DFT results

When NbTi2CN2 (space group I4mm, no. 107) is calculated with rVV10, the density of states within about 0.2 eV of the Fermi level is 0.331 states/eV per atom.

We ran r²SCAN+SOC on the (11-20) surface of ZnWN2 (space group P63/mmc) (5.8 Å film) and found that its ionization potential is 3.88 eV.

In experiments on SrSnO3 (Pnma), the optical gap is 3.88 eV (298 K, direct allowed, undoped sample, UV-visible absorption). We ran hybrid DFT (HSE06) on SrSnO3 (strontium stannate) (space group Cmcm, no. 63) and found that its computed band gap is 4.19 eV.

When a neutral In-on-Hf antisite (In_Hf) in In5Co2Zr2Hf2 (space group P2/m, no. 10) (simulation box of 33 atoms) is calculated with DFT (r2SCAN), the density of states within about 0.4 eV of the Fermi level is 0.484 states/eV per atom.

When In3Al5Pt6Si (space group R3, no. 146) is calculated with DFT (PBEsol), the density of states within about 0.4 eV of the Fermi level is 0.196 states/eV per atom, the shear modulus (Hill average) is 62.47 GPa, the Young's modulus (Hill average) is 165.2 GPa, the highest zone-centre vibration of the computed cell is 336.1 cm⁻¹, the energy of mixing from Pt6In8Si and Pt6Al8Si in the R-3 structure is 49.88 meV/atom and the Poisson's ratio (Hill average) is 0.322.

When CrS2 (space group R3m) is calculated with r²SCAN+D3(BJ), the lattice constant a is 3.030 Å, the lattice constant c is 18.16 Å, the density is 4.005 g/cm³, the mean distance to the nearest neighbour is 2.275 Å and the mean spacing of the layers is 6.053 Å.

When Hf replacing Al (Hf_Al) in AlPt3 (space group P4/mbm, no. 127) (1/8 substitution) is calculated with BLYP (remark: doubtful: it includes the strain energy of another functional's geometry), the substitution energy is -0.57 eV.

When the (100) surface of AlCo3Mn2 (space group Cmmm, no. 65) (7.9-Å-thick slab) is calculated with DFT (r2SCAN), the mean distance to the nearest neighbour is 2.434 Å, the distance between the film's outermost nuclei is 6.299 Å and the shortest distance between two atoms is 2.416 Å.

When Ag replacing Cu (Ag_Cu) in stannite ZnCu2GeTe4 (1/8 substitution) is calculated with DFT (PBEsol), the substitution energy is 0.21 eV.

We ran DFT (r2SCAN) on AlGa2InAs4 (space group Amm2, no. 38) and found that its lattice constant a is 4.084 Å, its lattice constant b is 8.167 Å and its lattice constant c is 11.59 Å.

We ran SOGGA on Ni replacing Co (Ni_Co) (site 2 of 3) in Co7Rh (space group P-6m2, no. 187) (1/21 substitution) and found that its density of states within about 0.4 eV of the Fermi level is 1.086 states/eV per atom, its spin polarisation near the Fermi level is -32.48 %, its net spin moment of the cell is 35.06 μB and its largest spin moment on one atom is 1.712 μB.

We ran DFT (PBEsol) on a neutral vacant Se site (Va_Se) in a sheet of AgSeO3 (simulation box of 20 atoms) and found that its density of states within about 0.4 eV of the Fermi level is 0.463 states/eV per atom.

When the (001) surface of InTiHf3 (space group Cmcm, no. 63) (6.5-Å-thick slab) is calculated with PET-OMAD-S (machine-learned potential), the surface energy is 1.60 J/m².

We ran DFT (r2SCAN) on a neutral vacant Cu site (Va_Cu) (next to 4 Ag and 8 Cu) in Cu3Ag (space group P4/mmm, no. 123) (Cu-rich limit, 32-atom supercell) and found that its defect formation energy is 0.85 eV.

When LiMoOsAl (space group F-43m) is calculated with DFT (PBEsol), the density of states within about 0.2 eV of the Fermi level is 0.132 states/eV per atom, the shear modulus (Hill average) is 100.5 GPa, the Young's modulus (Hill average) is 258.4 GPa, the elastic constant C11 is 283.8 GPa, the elastic constant C12 is 159.9 GPa and the elastic constant C44 is 138.9 GPa.

We ran PET-OMat-S (machine-learned potential) on the (010) surface of RbH2OF (space group Pnma) (6.2 Å film) and found that its surface energy is 0.22 J/m².

When the (110) surface of L21 AlNi2Hf (10.6-Å-thick slab) is calculated with hybrid DFT (HSE06), the work function is 4.09 eV.

When CrSeBr (space group P3m1) is calculated with hybrid DFT (HSE06), the largest spin moment on one atom is 3.215 μB.

When the (101) surface of CoNi4 (space group I4/m) (8.8 Å film) is calculated with HISS (remark: doubtful: the cells may be in different spin or electronic states, so their differences needn't come from the stated change), the work function is 4.01 eV.

When Ag replacing Cu (Ag_Cu) (next to 3 Co and 9 Cu) in Cu3Ni4Co (space group P3m1, no. 156) (16.7% Ag doping) is calculated with DFT (PBEsol), the lattice constant a is 2.504 Å, the lattice constant c is 16.41 Å, the mean distance from the doped site to its 12 nearest neighbours is 2.631 Å and the change in volume per atom is 3.803 %.

We ran HSE12 on the (10-10) surface of MgPb2Se3 (space group P-3m1) (3.6 Å film) and found that its ionization potential is 5.21 eV.

We ran hybrid DFT (HSE06) on C replacing N (C_N) (site 5 of 8) in NbTiCr2N4 (space group P1, no. 1) (1/16 substitution) (remark: doubtful: it includes the strain energy of another functional's geometry) and found that its substitution energy is 1.70 eV.

When a neutral Ti-on-Co antisite (Ti_Co) in Co2Ti13 (space group P-1, no. 2) (simulation box of 30 atoms) is calculated with DFT (r2SCAN), the density of states within about 0.4 eV of the Fermi level is 1.131 states/eV per atom.

We ran DFT (PBEsol) on Ti2PdZn (space group I4/mmm) and found that its density of states within about 0.4 eV of the Fermi level is 1.097 states/eV per atom.